Simulation summary

Rb2CrS3 (rubidium chromium sulfide) (C2/c, monoclinic) by r2SCAN+rVV10 (remark: the magnetic order is undecided) -> largest atomic moment 1.97 μB, magnetisation 0.14 T, lead of parallel spins over the best other order 1 meV per magnetic atom
ordered NiGe0.75Si0.25 (P21/m, monoclinic), (210) slab, spin-paired calculation by r²SCAN -> surface energy 1.53 J/m2
Zr5Si2Bi2 (Cmce, orthorhombic) by r²SCAN -> volume 21.6 Å³/atom
BaZrN2 (barium zirconium nitride) (P4/nmm, tetragonal) by LDA -> volume 17.4 Å³/atom
Hf3NiGe3 (hafnium nickel germanide) (C2/m, monoclinic) by r²SCAN -> volume 16.8 Å³/atom
Sr23NiNb4O32 (strontium nickel niobium oxide) (P1, triclinic) by r²SCAN -> energy of formation -2.91 eV/atom
BaBi2O4 (barium bismuth oxide) (C2/m, monoclinic) by r²SCAN -> density 6.82 g/cm³, energy above competing phases -29 meV/atom, cohesive energy 4.40 eV/atom
CdGa4P4S (R3m, rhombohedral), wavelength: 589 by HSE06 with independent particles -> absorption coefficient at 589 nm on HSE06's bands 0 per μm, electronic permittivity by independent particles on HSE06's bands 7.65
VCr2C2 (vanadium chromium carbide) (Cmcm, orthorhombic) by r2SCAN+rVV10 -> largest atomic moment 1.77 μB, magnetisation 0.00 T, size of the spin polarisation at Fermi level 0.00 %, lead of parallel spins over the best other order -99 meV per magnetic atom
Nb-Re-Mn compound Nb2ReMn3 (P63/mmc, hexagonal), (0001) slab by r²SCAN -> surface energy 2.80 J/m2
Ag16Hg8CrSn7Se32 (Cm, monoclinic) by r2SCAN+rVV10 (remark: the magnetic order is undecided) -> net moment 0.00 μB/atom
Ac2CI2 (R-3m, rhombohedral), spin-paired calculation by r2SCAN+rVV10 -> volume 34.7 Å³/atom
AgMg2GaS4 (silver magnesium gallium sulfide) (I-42m, tetragonal) by DD-r2SCANH with spin-orbit coupling -> excess of the least direct gap over the band gap by DD-r2SCANH 0.07 eV
AlVO4 (aluminum vanadium oxide) (P-1, triclinic) by r2SCAN+U -> energy of a vacancy of O in a face 4.66 eV
CsCuSe (Pmma) by HSEsol -> calculated band gap 2.43 eV
Nd-Au-Zn compound Nd2Au5Zn5 (Pmmm, orthorhombic) by r²SCAN -> density 11.70 g/cm³, energy above competing phases 17 meV/atom, states at Fermi level 0.49 per eV per atom